Computed values

[GGA-PBE] NiPtAl14 (space group Cmmm) (remark: doubtful: it includes the strain energy of another functional's geometry): energy of mixing from NiAl7 and PtAl7 in the C2/m structure = 1.807 meV/atom